DFT results

We ran PBEsol on cubic Au2Na (Fd-3m) (in the Au2Bi lattice) and found that its density of electronic states g(E) within roughly 0.2 eV on either side of the Fermi level is 0.242 states/eV per atom, its Voigt–Reuss–Hill shear modulus is 24.45 GPa, its polycrystalline Young's modulus (Hill) is 65.07 GPa, its elastic stiffness coefficient c11 is 87.93 GPa, its elastic stiffness coefficient c12 is 51.91 GPa and its elastic stiffness coefficient c44 is 30.01 GPa.

When SrCaRu2O6 (Amm2) (+1.6% uniaxial strain along [001], other dimensions held) is calculated with PBEsol (remark: doubtful: the k-mesh, or the interpolation on it, may be too coarse), the density of electronic states g(E) within roughly 0.2 eV on either side of the Fermi level is 0.699 states/eV per atom, the spin polarisation in the vicinity of the Fermi level is 0.87 % and the max. atomic spin moment m_s is 0.117 μB.

When hexagonal LaNi4Cu (P-6m2) (+1.5% strain applied along the [0001] axis) is calculated with PBEsol, the density of electronic states g(E) within roughly 0.2 eV on either side of the Fermi level is 0.965 states/eV per atom, the spin polarisation in the vicinity of the Fermi level is -20.25 %, the max. atomic spin moment m_s is 0.112 μB, the strain energy per atom is 2.058 meV/atom and the stress along the uniaxial loading direction (positive for tension) is 2.954 GPa.

When tetragonal SnZr2CGe2 (I-4m2) (under biaxial strain of -4.5% in the (001) plane) is calculated with PBE, the density of electronic states g(E) within roughly 0.2 eV on either side of the Fermi level is 0.505 states/eV per atom and the mean biaxial stress (tension positive) is -2.275 GPa.

We ran PBE on orthorhombic MnInAl (Fmmm) and found that its density of electronic states g(E) within roughly 0.2 eV on either side of the Fermi level is 0.578 states/eV per atom, its spin polarisation in the vicinity of the Fermi level is -17.93 % and its max. atomic spin moment m_s is 2.252 μB.

When hexagonal SbTaSe4 (P-6m2) (under biaxial strain of -3% in the (0001) plane) is calculated with MS2, the density of electronic states g(E) within roughly 0.2 eV on either side of the Fermi level is 0.619 states/eV per atom.

We ran PBE on a 2D sheet of MnGaAlTe4 and found that its density of electronic states g(E) within roughly 0.2 eV on either side of the Fermi level is 0.296 states/eV per atom, its spin polarisation in the vicinity of the Fermi level is 26.93 % and its max. atomic spin moment m_s is 4.041 μB.

When orthorhombic WZrN2 (Pmma) (in the WMoN2 lattice) is calculated with r2SCAN, the density of electronic states g(E) within roughly 0.2 eV on either side of the Fermi level is 0.237 states/eV per atom.

When trigonal PbSiAs2 (P3m1) is calculated with PBE, the density of electronic states g(E) within roughly 0.2 eV on either side of the Fermi level is 0.342 states/eV per atom and the Fermi-surface average of v_F is 6.431 10⁵ m/s.

We ran PBE on trigonal ZrSiCSn (P3m1) and found that its density of electronic states g(E) within roughly 0.2 eV on either side of the Fermi level is 0.541 states/eV per atom.

When a 2D sheet of HfWS2Se2 is calculated with PBE, the density of electronic states g(E) within roughly 0.2 eV on either side of the Fermi level is 0.534 states/eV per atom.

When bcc iron (Im-3m) is calculated with r2SCAN, the density of electronic states g(E) within roughly 0.2 eV on either side of the Fermi level is 0.736 states/eV per atom, the Fermi-surface average of v_F is 4.556 10⁵ m/s, the spin polarisation in the vicinity of the Fermi level is -66.32 % and the max. atomic spin moment m_s is 2.816 μB. Experimentally, Fe (Im-3m) has an ordered moment of 2.22 μB (bcc, for Fe, polarised neutron diffraction).